r2SCAN ΔSCF on r2SCAN+rVV10 geometries predicts that a surface O atom (bonded to 2 Hf, and to O of the adsorbate; 2.3 Å below the adsorbate-free surface's top heavy atom) beside adsorbed atomic O on a-HfO2 with F coverage of 6.7 nm⁻² (areal coverage of 0.84 per square nanometer) (remark: its lab check passed, but had no case like this; one small patch, and a learned potential made the glass; the surface is metastable, as it has a lower form; a bond of the surface opens) has an O 1s initial-state shift vs. the substrate line of 2.08 eV.

r2SCAN ΔSCF on r2SCAN+rVV10 geometries gives an O atom (in C12H21O5Ti; bonded to O and C; one of 2 alike) of the adsorbed product of the step O-Ti(C5Me5)(OMe)2* + O3 → O-Ti(OMe)2(C5Me5O3)* (earlier: Ti(C5Me5)(OMe)3 binds at O-H and loses OMe as MeOH) on (101) face of alpha-cristobalite SiO2 carrying 4.9 hydroxyls per square nanometre as single silanols (areal coverage of 0.61 per square nanometer) (remark: not checked against measurements; the product may have lower forms) an initial-state term of ΔEB(O 1s) relative to O bonded to O in gaseous O3 of -1.01 eV.

r2SCAN ΔSCF on r2SCAN+rVV10 geometries predicts that an O atom (in C4H10AlO4; bonded to 2 O) of the adsorbed product of the step O-AlMe(OiPr)* + O3 → O-Al(OiPr)(OOOMe)* (earlier: AlMe2(OiPr) monomer binds at O-H and loses Me as CH4) on hydroxyl-terminated α-Al2O3(0001) at a bridging OH coverage of 15.3 nm⁻² (areal coverage of 0.73 per square nanometer) (remark: its lab check passed, but had no case like this; the product may have lower forms) has an O 1s initial-state shift vs. the substrate line of 4.29 eV.

PBEsol ΔSCF on HSE06 geometries gives an O atom (bonded to 3 Al at 1.78 to 1.80 Å; 2.3 Å from the defect's centre; 2.8 Å into the amorphous Al2O3 from the interface) at an O vacancy (charge +1; spin moment 1 μB; 2.6 Å into the amorphous Al2O3 from the interface) in a stack of amorphous Al2O3 on amorphous SiO2 (remark: atoms' shifts narrowly missed their lab check; one small model of the interface; not converged with the cell's size) an initial-state O 1s CLS vs. the mean line of the defect-free a-Al2O3 interior of 1.37 eV.